First-principles data

formula  system  functional  remark  result
monoclinic ZrO2(010) between TiN(001) electrodes with 5.5 more O per nm²  O atom (bonded to 2 Zr at 1.99 to 2.18 Å and 1 La at 2.19 Å; bonded to the added La; 2.6 Å into the monoclinic ZrO2(010) from the electrode's outer plane) at La on Ti's site (0.6 Å outside the electrode's outer plane) in a stack  DFT-r2SCAN  one small model of the interface  Bader atomic charge QB(O) in the electronic ground state -1.27 e; number of extra electrons on the core-ionised atom in bands within approximately 1 eV of the Fermi level 0.00
a C vacancy near the interface of SiO2 on 4H-SiC(1-100)  1.2 Å into the 4H-SiC from interface 2, at a site bonded to 4 Si  HISS  one site in one model; not converged with the cell's size; the same calculation in HSE06 missed its lab check  disproportionation energy U_eff for 2 D^q → D^(q+1) + D^(q−1), q = +1 0.29 eV